Computed values

BLYP+SOC run on AcClS (F-43m) (remark: without LO-TO splitting) finished: top optical phonon = 203 cm⁻¹
DFT (PBEsol) run on Zr2N2S (I4/mmm) (remark: without LO-TO splitting) finished: top optical phonon = 625 cm⁻¹
DFT (r2SCAN) run on Ta2NbAsP2 (Amm2) (remark: without LO-TO splitting) finished: top optical phonon = 376 cm⁻¹
PET-OMAD-S (machine-learned potential) run on C2In3 (R-3m) (remark: without LO-TO splitting) finished: top optical phonon = 368 cm⁻¹
DFT (PBEsol) run on kesterite CZGS (I-4), +1% isotropic strain within the (100) plane (remark: without LO-TO splitting) finished: top optical phonon = 359 cm⁻¹
DFT (r2SCAN) run on CoFeGe2Sc (I-4m2), -0.75% isotropic strain within the (001) plane (remark: without LO-TO splitting) finished: top optical phonon = 350 cm⁻¹
DFT (PBEsol) run on TiAuZn2 (Fm-3m) (remark: without LO-TO splitting) finished: top optical phonon = 241 cm⁻¹
DFT (PBEsol) run on Mg2SeTe (I-42d), 6 GPa (remark: without LO-TO splitting) finished: top optical phonon = 342 cm⁻¹
PET-OMAD-S (machine-learned potential) run on CHf3Zr (Pm-3m) (remark: without LO-TO splitting) finished: top optical phonon = 556 cm⁻¹
hybrid DFT (HSE06) run on CuGa2Ta (P4/mmm) (remark: without LO-TO splitting) finished: top optical phonon = 240 cm⁻¹
HISS+SOC run on Ag2O4U (I4/mmm) (remark: without LO-TO splitting) finished: top optical phonon = 804 cm⁻¹
DFT (PBEsol) run on Pb2BiNbO6 (P4/mmm) (remark: without LO-TO splitting) finished: top optical phonon = 709 cm⁻¹
SevenNet-l3i5 (machine-learned potential) run on As4Mg2SiSn (I-4) (remark: without LO-TO splitting) finished: top optical phonon = 340 cm⁻¹
SevenNet-l3i5 (machine-learned potential) run on Ge5Sn (P3m1), 1.5 GPa (remark: without LO-TO splitting) finished: top optical phonon = 236 cm⁻¹
DFT (r2SCAN) run on CuLaMgP2 (P3m1), -0.8% isotropic strain within the (11-20) plane (remark: without LO-TO splitting) finished: top optical phonon = 383 cm⁻¹
hybrid DFT (HSE06) run on Ba6MgS8Zn (R32) (remark: without LO-TO splitting) finished: top optical phonon = 443 cm⁻¹
r2SCAN+D3(BJ) run on Hf2SnS3Se3 (P3m1), +3% biaxial strain in the (0001) plane, other dimensions held (remark: without LO-TO splitting) finished: top optical phonon = 327 cm⁻¹
DFT (r2SCAN) run on Cu2ZnGeS2Te2 (Fmm2), at 4 GPa (remark: without LO-TO splitting) finished: top optical phonon = 329 cm⁻¹
hybrid DFT (HSE06) run on Ga2LaPdSi (Imm2) (remark: without LO-TO splitting) finished: top optical phonon = 328 cm⁻¹
WC run on Cd2Mg2STe3 (Cm) (remark: without LO-TO splitting) finished: top optical phonon = 298 cm⁻¹
DFT (PBEsol) run on VNbCN (P4/nmm) (remark: without LO-TO splitting) finished: top optical phonon = 723 cm⁻¹
MACE-MPA-0 (machine-learned potential) run on AlCdCuS3 (Cm) (remark: without LO-TO splitting) finished: top optical phonon = 432 cm⁻¹
SevenNet-0 (machine-learned potential) run on AlIrLa (P-62m) (remark: without LO-TO splitting) finished: top optical phonon = 289 cm⁻¹
DFT (r2SCAN) run on Au2HgSSe3Si (Cm), fixed Ag2HgSiSSe3 cell (remark: without LO-TO splitting) finished: top optical phonon = 476 cm⁻¹